Calculated properties

When Cl on O's site in amorphous In-Zn oxide (In:Zn = 1:5) (Fermi level at the conduction band minimum, against ½Cl2 and ½O2) is calculated with HSE06 (relaxed in HSE06) (remark: a learned potential made the glass; not checked against measurements; the sites that gave a value needn't be typical; some sites trap no further electrons; some of its traps are shallow in r2SCAN, and may ionise in a larger cell), the standard deviation over sites of the formation energy (charge -1) is 1.11 eV.

We ran DD-PBE0 on vacant O site in amorphous Ga–Zn oxide (Ga:Zn = 1:2) (EF = E_CBM, μ = ½E(O2)) (remark: a learned potential made the glass; not checked against measurements) and found that its standard deviation over sites of the formation energy (charge +2) is 0.62 eV.

When one H substituting for O in amorphous In-W-Zn oxide (In:W:Zn = 3:1:2) (Fermi energy set to the CBM, with respect to ½O2 and ½H2) is calculated with HSE06 (remark: a learned potential made the glass; not checked against measurements; single trapped electrons weren't searched, and may be lower in hybrids), the standard deviation over sites of the formation energy (charge +1) is 0.27 eV.